HfZrO$_4$ (HZO) (space group Pc, monoclinic), Sc$_\text{Hf}$-H$_\text{i}$ associate, μ$_{tot}$(q = +1) = 1 μB, μ$_{tot}$(q = 0) = 0 μB, q = +1 in a metastable atomic configuration
functional: DD-r²SCAN
remark: from an extrapolated curve; such values missed their lab check
reorganisation energy λ for q = +1, starting at the q = 0 equilibrium geometry: 1.19 eV
mean number of phonons emitted (Huang–Rhys factor) on relaxing in charge state +1 from the charge 0 geometry: 31

4H-silicon carbide, Al$_\text{Si}$-V$_\text{Si}$ associate, hexagonal and quasi-cubic Si sites, net spin 1 μB at charge 0 and 2 μB at charge -1, metastable configuration at charge 0
functional: r2SCAN meta-GGA
remark: the same atoms are lower as another defect; may be a broken-symmetry spin state; the spin is unsure; the pair isn't bound at some charges; such values missed their lab check
reorganisation energy λ for q = 0, starting at the q = -1 equilibrium geometry: 0.16 eV
mean number of phonons emitted (Huang–Rhys factor) on relaxing in charge state 0 from the charge -1 geometry: 2.4
effective mode energy in charge state 0, one-dimensional 0/-1 configuration coordinate: 43 meV
reorganisation energy λ for q = -1, starting at the q = 0 equilibrium geometry: 0.18 eV
mean number of phonons emitted (Huang–Rhys factor) on relaxing in charge state -1 from the charge 0 geometry: 2.7
effective mode energy in charge state -1, one-dimensional 0/-1 configuration coordinate: 49 meV

anatase titania (space group I4$_1$/amd, tetragonal), Zn$_\text{Ti}$ defect, net magnetization 1 μB (q = -1), 0 μB (q = -2)
functional: DD-r²SCAN
remark: one charge is never the lowest (negative U); from an extrapolated curve; such values missed their lab check
reorganisation energy λ for q = -1, starting at the q = -2 equilibrium geometry: 1.34 eV
mean number of phonons emitted (Huang–Rhys factor) on relaxing in charge state -1 from the charge -2 geometry: 31

α-gallium(III) nitride, V$_\text{Ga}$-F$_\text{i}$ associate, net magnetization 1 μB (q = +1), 2 μB (q = 0)
functional: DD-r²SCAN
remark: the spin is unsure; may be a broken-symmetry spin state; the same atoms are lower as another defect; such values missed their lab check
reorganisation energy λ for q = +1, starting at the q = 0 equilibrium geometry: 0.68 eV
mean number of phonons emitted (Huang–Rhys factor) on relaxing in charge state +1 from the charge 0 geometry: 18
effective mode energy in charge state +1, one-dimensional +1/0 configuration coordinate: 33 meV
reorganisation energy λ for q = 0, starting at the q = +1 equilibrium geometry: 0.57 eV
mean number of phonons emitted (Huang–Rhys factor) on relaxing in charge state 0 from the charge +1 geometry: 15
effective mode energy in charge state 0, one-dimensional +1/0 configuration coordinate: 33 meV

diamond cubic silicon (space group Fd$\bar{3}$m, cubic), Si$_\text{i}$ defect, μ$_{tot}$(q = +1) = 1 μB, μ$_{tot}$(q = 0) = 0 μB, q = +1 in a metastable atomic configuration
functional: r2SCAN meta-GGA
remark: one charge is never the lowest (negative U); such values missed their lab check
reorganisation energy λ for q = +1, starting at the q = 0 equilibrium geometry: 0.64 eV
reorganisation energy λ for q = 0, starting at the q = +1 equilibrium geometry: 0.13 eV

HfSiO4 (space group I41/amd), Cu on Hf's site, net spin 3 μB at charge 0 and 2 μB at charge -1
functional: DD-r²SCAN
remark: the same atoms are lower as another defect; the spin is unsure; such values missed their lab check
reorganisation energy λ for q = 0, starting at the q = -1 equilibrium geometry: 1.10 eV
mean number of phonons emitted (Huang–Rhys factor) on relaxing in charge state 0 from the charge -1 geometry: 28
effective mode energy in charge state 0, one-dimensional 0/-1 configuration coordinate: 32 meV
reorganisation energy λ for q = -1, starting at the q = 0 equilibrium geometry: 1.45 eV
mean number of phonons emitted (Huang–Rhys factor) on relaxing in charge state -1 from the charge 0 geometry: 33
effective mode energy in charge state -1, one-dimensional 0/-1 configuration coordinate: 38 meV

beta-silicon nitride (space group P6$_3$/m, hexagonal), V$_\text{Si}$-H$_\text{i}$ associate, net magnetization 1 μB (q = -2), 0 μB (q = -3)
functional: DD-r²SCAN
remark: one charge is never the lowest (negative U); such values missed their lab check
reorganisation energy λ for q = -2, starting at the q = -3 equilibrium geometry: 0.84 eV
mean number of phonons emitted (Huang–Rhys factor) on relaxing in charge state -2 from the charge -3 geometry: 12
effective mode energy in charge state -2, one-dimensional -2/-3 configuration coordinate: 59 meV
reorganisation energy λ for q = -3, starting at the q = -2 equilibrium geometry: 0.98 eV
mean number of phonons emitted (Huang–Rhys factor) on relaxing in charge state -3 from the charge -2 geometry: 14
effective mode energy in charge state -3, one-dimensional -2/-3 configuration coordinate: 63 meV

α-aluminium oxide (space group R$\bar{3}$c, rhombohedral), N$_\text{O}$-V$_\text{O}$ associate, μ$_{tot}$(q = +3) = 0 μB, μ$_{tot}$(q = +2) = 1 μB, q = +2 in a metastable atomic configuration
functional: r2SCAN meta-GGA
remark: it has rearranged away from the named sites; such values missed their lab check
reorganisation energy λ for q = +2, starting at the q = +3 equilibrium geometry: 4.63 eV

beta-gallia, As$_\text{Ga}$ defect, Ga sublattice position coordinated by 6 O atoms, mean separation 2.00 Å, total spin magnetization 1 μB (charge state +1), 0 μB (charge state 0), metastable state of the +1 defect
functional: r2SCAN meta-GGA
remark: one charge is never the lowest (negative U); such values missed their lab check
reorganisation energy λ for q = +1, starting at the q = 0 equilibrium geometry: 1.11 eV
mean number of phonons emitted (Huang–Rhys factor) on relaxing in charge state +1 from the charge 0 geometry: 24
effective mode energy in charge state +1, one-dimensional +1/0 configuration coordinate: 39 meV
reorganisation energy λ for q = 0, starting at the q = +1 equilibrium geometry: 1.08 eV
mean number of phonons emitted (Huang–Rhys factor) on relaxing in charge state 0 from the charge +1 geometry: 24
effective mode energy in charge state 0, one-dimensional +1/0 configuration coordinate: 38 meV

monoclinic hafnium dioxide (space group P2$_1$/c, monoclinic), W$_\text{Hf}$-H$_\text{i}$ associate, μ$_{tot}$(q = +1) = 2 μB, μ$_{tot}$(q = 0) = 1 μB, q = +1 in a metastable atomic configuration
functional: r2SCAN meta-GGA
remark: the spin is unsure; a lower electronic state was found; from an extrapolated curve; such values missed their lab check
reorganisation energy λ for q = 0, starting at the q = +1 equilibrium geometry: 3.04 eV

tetragonal strontium titanium oxide, Ru$_\text{Ti}$ defect, net magnetization 3 μB (q = +1), 2 μB (q = 0)
functional: HISS
remark: depends on the cell's size; may include a distortion of the host itself; such values missed their lab check
reorganisation energy λ for q = +1, starting at the q = 0 equilibrium geometry: 0.97 eV
mean number of phonons emitted (Huang–Rhys factor) on relaxing in charge state +1 from the charge 0 geometry: 16
effective mode energy in charge state +1, one-dimensional +1/0 configuration coordinate: 52 meV
reorganisation energy λ for q = 0, starting at the q = +1 equilibrium geometry: 1.00 eV
mean number of phonons emitted (Huang–Rhys factor) on relaxing in charge state 0 from the charge +1 geometry: 16
effective mode energy in charge state 0, one-dimensional +1/0 configuration coordinate: 55 meV

C (space group Fd-3m), Au on C's site, net spin 3 μB at charge 0 and 2 μB at charge -1
functional: HSE06 hybrid DFT
remark: such values missed their lab check
reorganisation energy λ for q = 0, starting at the q = -1 equilibrium geometry: 0.20 eV
mean number of phonons emitted (Huang–Rhys factor) on relaxing in charge state 0 from the charge -1 geometry: 6.6
effective mode energy in charge state 0, one-dimensional 0/-1 configuration coordinate: 30 meV
reorganisation energy λ for q = -1, starting at the q = 0 equilibrium geometry: 0.16 eV
mean number of phonons emitted (Huang–Rhys factor) on relaxing in charge state -1 from the charge 0 geometry: 5.9
effective mode energy in charge state -1, one-dimensional 0/-1 configuration coordinate: 28 meV

wurtzite AlN (space group P63mc), Ca on Al's site next to a vacancy of Al, net spin 2 μB at charge +2 and 1 μB at charge +1
functional: r2SCAN meta-GGA
remark: the same atoms are lower as another defect; such values missed their lab check
reorganisation energy λ for q = +2, starting at the q = +1 equilibrium geometry: 0.54 eV
mean number of phonons emitted (Huang–Rhys factor) on relaxing in charge state +2 from the charge +1 geometry: 9.3
effective mode energy in charge state +2, one-dimensional +2/+1 configuration coordinate: 46 meV
reorganisation energy λ for q = +1, starting at the q = +2 equilibrium geometry: 0.56 eV
mean number of phonons emitted (Huang–Rhys factor) on relaxing in charge state +1 from the charge +2 geometry: 9.7
effective mode energy in charge state +1, one-dimensional +2/+1 configuration coordinate: 45 meV

cubic Y2O3 (space group Ia-3), Fe on Y's site, on the Y site with 6 O neighbours at a mean 2.28 Å, net spin 4 μB at charge -1 and 3 μB at charge -2, in a metastable form at charge -1
functional: HISS
remark: from an extrapolated curve; such values missed their lab check
reorganisation energy λ for q = -2, starting at the q = -1 equilibrium geometry: 1.47 eV
mean number of phonons emitted (Huang–Rhys factor) on relaxing in charge state -2 from the charge -1 geometry: 47

InGaZnO$_4$ (IGZO) (space group P2/m, monoclinic), Al$_\text{Zn}$-O$_\text{i}$ associate, no cation disorder, net spin moment 0 μB in charge state +1 and 1 μB in charge state 0, charge state +1 being a metastable configuration
functional: r2SCAN meta-GGA
remark: a lower electronic state was found; one charge is never the lowest (negative U); from an extrapolated curve; such values missed their lab check
reorganisation energy λ for q = 0, starting at the q = +1 equilibrium geometry: 3.37 eV

α-quartz silicon dioxide, Al$_\text{Si}$-F$_\text{i}$ associate, net magnetization 0 μB (q = 0), 1 μB (q = -1)
functional: HISS
remark: the same atoms are lower as another defect; a lower electronic state was found; such values missed their lab check
reorganisation energy λ for q = 0, starting at the q = -1 equilibrium geometry: 3.73 eV
reorganisation energy λ for q = -1, starting at the q = 0 equilibrium geometry: 5.34 eV

α-beryllia, Li$_\text{Be}$ defect, net magnetization 2 μB (q = +1), 1 μB (q = 0)
functional: HSE06 hybrid DFT
remark: from an extrapolated curve; such values missed their lab check
reorganisation energy λ for q = +1, starting at the q = 0 equilibrium geometry: 0.89 eV
mean number of phonons emitted (Huang–Rhys factor) on relaxing in charge state +1 from the charge 0 geometry: 9.8

zinc-blende gallium(III) arsenide, Au$_\text{i}$ defect, μ$_{tot}$(q = 0) = 1 μB, μ$_{tot}$(q = -1) = 0 μB, q = -1 in a metastable atomic configuration
functional: r2SCAN meta-GGA
remark: one charge is never the lowest (negative U); such values missed their lab check
reorganisation energy λ for q = 0, starting at the q = -1 equilibrium geometry: 0.30 eV
mean number of phonons emitted (Huang–Rhys factor) on relaxing in charge state 0 from the charge -1 geometry: 32
effective mode energy in charge state 0, one-dimensional 0/-1 configuration coordinate: 9 meV
reorganisation energy λ for q = -1, starting at the q = 0 equilibrium geometry: 0.34 eV
mean number of phonons emitted (Huang–Rhys factor) on relaxing in charge state -1 from the charge 0 geometry: 31
effective mode energy in charge state -1, one-dimensional 0/-1 configuration coordinate: 11 meV

MgO (space group Fm-3m), N on O's site, net spin 0 μB at charge +3 and 1 μB at charge +2
functional: r2SCAN meta-GGA
remark: it has rearranged away from the named sites; the spin is unsure; one charge is never the lowest (negative U); one charge would lose its carrier to a band; such values missed their lab check
reorganisation energy λ for q = +2, starting at the q = +3 equilibrium geometry: 4.43 eV

monoclinic zirconium oxide (space group P2$_1$/c, monoclinic), Pd$_\text{Zr}$ defect, μ$_{tot}$(q = +2) = 2 μB, μ$_{tot}$(q = +1) = 1 μB, q = +2 in a metastable atomic configuration
functional: HSE06 hybrid DFT
remark: the same atoms are lower as another defect; from an extrapolated curve; such values missed their lab check
reorganisation energy λ for q = +2, starting at the q = +1 equilibrium geometry: 0.81 eV
mean number of phonons emitted (Huang–Rhys factor) on relaxing in charge state +2 from the charge +1 geometry: 21